DFT results

Task: estimate the r²SCAN result for substitutional F on the O site in hexagonal LiO [P63/mmc, No. 194] (site fraction 1/16).
Answer: total spin moment ms of the cell 1 μ_B and largest atomic spin magnetic moment 0.662 μ_B

Q: What does GGA-PBEsol give for substitutional C on the N site (site 1 of 2) in β-Si3N4 (site fraction 1/16)?
A: The total spin moment ms of the cell is 1 μ_B and the largest atomic spin magnetic moment is 0.356 μ_B.